First-principles data

Within vdW-DF3-opt1, the Hf-Mo-Pd compound Hf4MoPd (space group P4/mmm) is found to have a calculated bandgap energy of 0.00 eV.